First-principles data

crystal & experiment & theory & VRH shear modulus G [GPa] & E$_{VRH}$ [GPa] & single-crystal elastic constant C11 [GPa] & single-crystal elastic constant C12 [GPa] & single-crystal elastic constant C13 [GPa] & single-crystal elastic constant C33 [GPa] \\
\hline
ST12 Ge & Ge (Fd-3m): shear modulus = 54.8 GPa, Young's modulus = 131.6 GPa (isotropic aggregate from single-crystal elastic constants) & PET-MAD-S 1.6 (machine-learned potential) & 42.20 & 101.3 & 142.4 & 25.95 & 28.69 & 75.53 \\